Simulation summary

pristine W(110), surface W atom (bonded to 10 W, and to Si of the adsorbate; level with the adsorbate-free surface's top heavy atom) beside the adsorbed product of the step SiCl4 → SiCl3* + Cl*, at a coverage of 0.88/nm²
functional: r2SCAN ΔSCF on r2SCAN+rVV10 geometries
remark: its lab check passed, but had no case like this; the product may have lower forms
core-level W 4f7/2 binding energy (from the Fermi level, calibrated to one measured line): 30.86 eV
core-level W 4f7/2 binding-energy shift (relative to the substrate's own line): -0.53 eV
initial-state part of the W 4f7/2 shift (relative to the substrate's own line): -0.46 eV
final-state (screening) part of the W 4f7/2 shift (relative to the substrate's own line): -0.07 eV